[r2SCAN] tetragonal Au₂CuZn (space group P4/mmm): heat of formation = -0.15 eV per atom